Crystal	Space group	Case	Theory	Remark	Result
dissociative electron attachment to gas-phase AsClBr2 yielding AsBr2⁻ + Cl	-	-	B2GP-PLYP-D3(BJ)//ωB97X-D3(BJ)	not checked against measurements; a ground state's spin is unsure	thermochemical threshold energy at 0 K 1.21 eV
structurally amorphous Rh$_{65}$Al$_{35}$	-	melt-quenched, atoms at rest	LDA + Kubo-Greenwood on PBEsol geometries	the same calculation in r2SCAN missed its lab check on glasses; a learned potential made the glass	residual resistivity 134 μΩ cm
bcc tungsten	-	diffusion of the $\mathrm{Ge_{W}}$-$\mathrm{v_{W}}$ complex, path: the lowest for long-range travel	RPBE	the same calculation in PBEsol missed its lab check	migration volume (positive if pressure raises the barrier) 0.4 Å³; slope of the migration barrier with tensile biaxial strain in the (110) plane (minimum over orientations) -73 meV/%; slope of the migration barrier with tensile biaxial strain in the (110) plane (maximum over orientations) 45 meV/%; slope of the migration barrier with tensile strain under uniaxial stress along [100] (minimum over orientations) -12 meV/%; slope of the migration barrier with tensile strain under uniaxial stress along [100] (maximum over orientations) 2 meV/%
single gas-phase pair of neutral Kr and Cd atoms	-	lowest electronic state found, the interaction energy over the bare nuclei's repulsion	scalar-relativistic r²SCAN	not checked against measurements	screening function (1.3 Å apart) 0.00308; screening function (1.4 Å apart) 0.00228; screening function (1.5 Å apart) 0.00169; screening function (1.6 Å apart) 0.00126; screening function (1.8 Å apart) 0.000710; screening function (2 Å apart) 0.000410
monoclinic HfO2	P21/c	F on O's site next to interstitial N, charge +1, spin 1/2, on the O site with 3 Hf at a mean 2.08 Å, about C1 symmetry	DD-PBE0 on HSE06 geometries	this charge is never the stable one	net spin on all the F atoms 0.00 electrons; net spin on all the Hf atoms -0.01 electrons; net spin on all the N atoms 0.72 electrons; net spin on all the O atoms 0.29 electrons
Pt	Fm-3m	in shear on (001) along [100], other stresses relaxed	r2SCAN	a lower, probably false magnetic state was set aside; so low a stress is rough, and there may be a later peak; sensitive to the electronic smearing	true shear stress (at 1.4% shear strain) 0.68 GPa; true shear stress (at 2.4% shear strain) 1.09 GPa; true shear stress (at 3% shear strain) 1.24 GPa; true shear stress (at 3.5% shear strain) 1.34 GPa; true shear stress (at 4.4% shear strain) 1.44 GPa; true shear stress (at 4.7% shear strain) 1.45 GPa
(0001) LaF$_3$	-	reaction La(OCH3)2* + F* + CH3OH(g) → La(OCH3)3* + HF(g) at a top La atom (originally bonded to 9 F), 1.33 nm² cell	rev-vdW-DF2//r²SCAN+rVV10	not checked against measurements	reaction energy of the ligand's uptake 0.60 eV
fragmentation of ReH into rhenium and hydrogen atoms in the vapor phase	-	-	CCSD(T)//ωB97X-D3(BJ)	not checked against measurements	bond dissociation energy at 0 K 2.01 eV
gaseous ZnEt2(NH3)	-	name: amminediethylzinc	B2GP-PLYP-D3(BJ)//ωB97X-D3(BJ)	not checked against measurements; more diffuse functions might bind the anion more; the ion is at best metastable	anion vertical detachment energy (the anion is in loosely held pieces) 0.21 eV
the reaction SiH2N(CH3)2* → SiHN(CH3)2* + H* on Mo(110)	-	-	RPBE//rev-vdW-DF2	not checked against measurements	reaction energy (each species adsorbed separately) -0.73 eV
reaction Ir(cod)(Cp)* + O* → Ir(cyclo[CCHCHCHCH])(cod)* + OH* on Ir(111)	-	cod: 1,5-cyclooctadiene	optB88-vdW//rev-vdW-DF2	the same calculation in rev-vdW-DF2 missed its lab check; a lower path, on which other bonds change too, may exist; only an estimate, as no saddle converged	activation barrier from the separately adsorbed reactants 0.70 eV
reaction C2* → 2 C* on Si-terminated TiSi(210) (axes b < c < a)	-	-	r²SCAN+rVV10//rev-vdW-DF2	not checked against measurements; the surface itself rearranges	reaction energy (each species adsorbed separately) 1.05 eV
gaseous PbF4	-	name: lead tetrafluoride	ωB97X-D3(BJ)	-	Hirshfeld charge on the Pb atom 0.99 e; Hirshfeld charge on each F atom -0.25 e
Cu$_2$O(100) with a bridging OH density of 5.6 nm⁻², as a model of the native oxide on Cu	-	reaction MoOF4 → MoOF3* + F*, 1.43 nm² cell	optB88-vdW//r²SCAN+rVV10	r2SCAN+rVV10 missed its lab check on barriers; a lower path may exist	transition-state energy (relative to the separated reactants) -0.40 eV
a-InGaO (In:Ga = 1:2)	-	Ga atom (bonded to 5 O; 3.99 Å from the defect) at an O vacancy holding one H (charge -1; as H on metal; the missing O was bonded to 4 In; nearest metals In at 2.0 Å, In at 2.1 Å, In at 2.2 Å, In at 2.8 Å and Ga at 3.3 Å)	r2SCAN	such values missed their lab check; a learned potential made the glass; metals trap two of the electrons, and in HSE06 such forms are almost never as stable as charge +1	quadrupole coupling C_Q of ⁷¹Ga -14.6 MHz; field-gradient asymmetry η 0.23
tetragonal molybdenum disilicide	I4/mmm, #139	free-standing (001) slab, 0.78 nm thick,, 6 atomic layers, both faces Si-terminated and cut 1.29 Å above the next Mo layer, with 9.7 Cl atoms/nm² adsorbed in an ordered layer on the top face, 300 K, current along [010]	r2SCAN	not checked against measurements; the adsorbed atoms are so close that they probably repel and overlap; for the clean film: very sensitive to the Fermi level	ratio to the clean film's ballistic conductance (along the same crystal direction) 1.56
non-polar orthorhombic (Pbcn) HfO2 with La on 3.12% of the cation sites and Ta on 3.12% of the cation sites	-	stress-free, one quasi-random Hf30LaTaO64 cell	HSE06 on r²SCAN+rVV10 geometries	not checked against measurements	highest filled level relative to the polar Pca21 phase's (aligned at the anions) -0.30 eV; lowest empty level relative to the polar Pca21 phase's (aligned at the anions) 0.26 eV
amorphous In-Ga-Zn oxide (In:Ga:Zn = 2:1:1)	-	O atom (neighbours Zn at 1.90 Å (which has 4 O), Zn at 1.96 Å (4 O), Zn at 1.97 Å (3 O), In at 2.19 Å (6 O); H at 2.14 Å; 2.02 Å from the defect) at an O vacancy holding one H (charge -1; as H on metal; the missing O was bonded to 1 Ga and 2 Zn; nearest metals Zn at 1.6 Å, Ga at 1.6 Å, Zn at 2.2 Å, Zn at 2.6 Å and In at 3.3 Å)	HSE06 ΔSCF on r²SCAN geometries	not checked against measurements; a learned potential made the glass; the structure isn't a minimum in HSE06; it may ionize in a larger cell; metals trap two of the electrons, and in HSE06 such forms are almost never as stable as charge +1; without the cell's charged background, about 0.2 eV higher per unit of positive charge	core-level O 1s binding-energy shift (relative to its element's mean in the defect-free film) -0.57 eV
gas-phase ion-pair dissociation e⁻ + CFCl$_2$I → CCl$_2$I⁺ + F⁻ + e⁻	-	-	r²SCAN-D4//ωB97X-D3(BJ)	not checked against measurements	thermochemical threshold energy at 0 K 8.78 eV
α-cristobalite SiO2(101) with 4.9 single silanols per nm²	-	etch step (*O)3Si(CH3) + HF(g) → (*O)3SiF + CH4(g) (HF replacing CH3), 1.63 nm² cell	r²SCAN+rVV10	-	zero-point correction to the activation barrier (from the adsorbed state) -0.09 eV; zero-point correction to the transition-state energy (relative to the separated reactants) 0.00 eV; zero-point correction to the adsorption energy before reaction 0.09 eV; zero-point correction to the reaction energy (from the separated reactants to the separated products) 0.05 eV
gas-phase reaction GaCl2(NiPr2) → GaCl2(NHiPr) + propene	-	-	transition-state theory on PBE0-D3(BJ)	not checked against measurements	log10 of the high-pressure rate constant in s⁻¹ (200 °C) -17.5; log10 of the high-pressure rate constant in s⁻¹ (300 °C) -12.1; log10 of the high-pressure rate constant in s⁻¹ (400 °C) -8.2
cyclo[CCCHCHCH]* → CHCHCHCC* on the Si-terminated (10$\bar{1}$2) slab of NbSi$_2$	-	-	harmonic transition-state theory on r²SCAN+rVV10//rev-vdW-DF2	the same calculation in rev-vdW-DF2 missed its lab check on barriers; the surface itself rearranges	log10 of the forward rate constant in s⁻¹ (200 °C) -7.4; log10 of the forward rate constant in s⁻¹ (300 °C) -3.7; log10 of the forward rate constant in s⁻¹ (400 °C) -1.0
first intermediate in the aqueous cleavage of the Si-O bond of Si(OH)3-OHf(OH)3 (a cluster model of a silicate of Hf) by OH⁻	-	3 further explicit waters, etchant at 1 mol/L, associative path; at this point: adduct	ωB97M-V/SMD//B3LYP-D4	-	Si-O Wiberg bond order (bond to the leaving group) 0.60; intrinsic atomic orbital charge on the central Si 1.88 e; intrinsic atomic orbital charge on the leaving O -0.84 e
am-InGaZnO$_4$	-	O atom (neighbours Ga at 1.87 Å (which has 4 O), Zn at 1.89 Å (4 O), Zn at 1.96 Å (4 O); 2.54 Å from the defect) at an O vacancy (charge 0; the missing O was bonded to 1 In and 3 Zn; nearest metals In at 1.6 Å, Zn at 1.8 Å, Zn at 2.2 Å, Zn at 2.6 Å and In at 3.2 Å)	r²SCAN with a full core hole	such values missed their lab check; a learned potential made the glass	shift of the onset of the O K-edge absorption (relative to the same atom without the defect) 0.22 eV; shift of the centroid of the O K-edge absorption (relative to the same atom without the defect) 0.16 eV
first intermediate in the aqueous cleavage of the Si-O bond of Si(OH)3-OH by NH2OH (by its O)	-	3 further explicit waters, etchant at 1 mol/L, associative path; at this point: adduct	ωB97M-V/SMD//B3LYP-D4	-	Si-O Wiberg bond order (bond to the leaving group) 0.58; intrinsic atomic orbital charge on the central Si 1.87 e; intrinsic atomic orbital charge on the leaving O -0.91 e
Hf$_{0.5}$Zr$_{0.5}$O$_2$ (Pca2₁)	-	(001) film at -3% biaxial strain, one quasi-random Hf16Zr16O64 cell, single domain, axis 1 the long one and 3 along the polarization as counted from fluorite	PBEsol	not checked against measurements; functionals disagree widely	piezoelectric constant e33 -0.47 C/m²
a-Al$_2$O$_3$ with an OH site density of 7.2 sites/nm²	-	reaction [C6H6N]* + WCl5 → Cl* + [C6H6N]WCl4 at a full inhibitor layer of aniline (bound by aniline + OH* → C6H6N* + H2O; 4.5 per nm²), less one molecule per cell,, 1.11 nm² cell	r²SCAN+rVV10	one patch of a glass that a learned potential made; the slab has a lower form	Bader charge of the reacting Al atom at the transition state 2.56 e; Bader charge of the reacting N atom at the transition state -1.47 e; Bader charge of the reacting W atom at the transition state 2.16 e; Bader charge of the reacting Cl atom at the transition state -0.66 e
substitutional nitrogen impurity (N_O) in an amorphous oxide of In and Zn in the atomic ratio 1:5	-	at an O site originally bonded to Zn at 1.95 Å, Zn at 1.96 Å, Zn at 1.96 Å, Zn at 2.01 Å	r2SCAN	a learned potential made the glass; not checked against measurements, and a related check on crystals missed; one site in one model	transition level above valence band (+1/-1) 0.44 eV
N on O's site in amorphous In-Ga oxide (In:Ga = 1:1)	-	charge 0, with N bonded to Ga at 1.91 Å, Ga at 1.96 Å, In at 2.13 Å	r2SCAN	a learned potential made the glass	Bader charge of that N -1.16 e
O atom elimination from TaOBr upon gas-phase electron capture to leave the TaBr⁻ anion	-	-	B2GP-PLYP-D3(BJ)//ωB97X-D3(BJ)	not checked against measurements; a ground state's spin is unsure	thermochemical threshold energy at 0 K 6.87 eV
amorphous SiOCN with 11 at.% H (Si$_{40}$O$_{40}$N$_{18}$C$_{10}$H$_{14}$ model)	-	one NH3 molecule, at one cell's bottleneck, in a ring of 10 Si, 3 N and 7 O atoms, centred 2.12 Å from the nearest atom of the undisturbed glass, closest contact H to H 1.96 Å	r²SCAN on r²SCAN+rVV10 geometries	not checked against measurements; the glass is a bond-switching model	barrier to permeation (highest point of the easiest path through the glass, relative to the free gas) -0.02 eV; barrier to diffusion (highest point of the easiest path through the glass, relative to the lowest site) 0.44 eV
gas-phase reaction e + CH$_2$ClCH$_2$Cl → CH$_2$ClCHCl + H⁺ + 2e	-	parent molecule: 1,2-dichloroethane	PBE0-D3(BJ)//ωB97X-D3(BJ)	-	thermochemical threshold energy at 0 K 17.57 eV